Simulation summary

Calculations on tetragonal ZnTiGa2 (P4/mmm) (on the lattice of MgTiGa2) with PET-MAD-S 1.6 (machine-learned potential) yield a single-crystal elastic constant C44 of 30.97 GPa, a Poisson's ratio (Voigt–Reuss–Hill average) of 0.305, a polycrystalline longitudinal sound velocity of 4.265 km s⁻¹, a speed of sound (shear waves, polycrystal) of 2.261 km s⁻¹ and an elastic-constant Debye temperature TD of 296.5 K.